Computed values

optB88-vdW predicts that the (112̄0) facet of sudburyite (PdSb) [P6₃/mmc] (4.1 Å film) (remark: doubtful: it includes the strain energy of another functional's geometry) has an E_surf of 0.81 J/m².
LDA predicts that monoclinic ordered Mg₀.₂₅Cd₀.₂₅Zn₀.₅Te(010) surface [Cm] (4.4 Å film) has a valence band maximum below the vacuum level of 5.65 eV.
GGA-PBEsol predicts that triclinic ordered ZnS₀.₆Te₀.₃Se₀.₁ [P1] has an effective mass of electrons of 0.13 m₀.
r²SCAN predicts that fluorite-type Al₂Cu(110) surface (8.2 Å film) has an E_surf of 1.48 J/m².
PET-OMat-S (machine-learned potential) predicts that Cd2ZnSeTe2 [Imm2] has a minimum optical phonon frequency ω_min at the Γ point (imaginary modes negative) of 35.73 cm⁻¹.
LDA predicts that a (010) surface slab of Ni-Cu compound NiCu₂ (about 11 Å thick) has a mean density of states in a window of roughly ±0.2 eV centred on EF of 0.750 states/eV per atom.
LAK predicts that an Y atom occupying a Ca lattice site (YCa) (5-fold site) in tetragonal Ca-Al-Bi compound Ca₄AlBi [P4mm] (1 in 16) (remark: doubtful) has a mean density of states in a window of roughly ±0.4 eV centred on EF of 0.687 states/eV per atom.
r²SCAN gives the (110) surface of γ-TiAl [P4/mmm] (8.0 Å film) a mean density of states in a window of roughly ±0.2 eV centred on EF of 1.021 states/eV per atom.
GGA-PBE predicts that cubic Ru(111) surface [Fm3̄m] (6.5 Å film) has a mean density of states in a window of roughly ±0.2 eV centred on EF of 1.001 states/eV per atom.
LDA predicts that Li2TaNbO6 [Amm2] (remark: doubtful) has an effective mass of electrons of 2.59 m₀.
MS2 gives a Si atom occupying a Ga lattice site (SiGa) (site 1 of 3) in monoclinic ordered Ga₀.₆Al₀.₄As [Cm] (1 in 9) (remark: doubtful: it includes the strain energy of another functional's geometry) a substitutional energy of 1.53 eV.
GGA-PBE gives a free-standing 2D crystal of CdI2-type MgBr₂ (1 layer) a CBM depth below vacuum of 2.47 eV.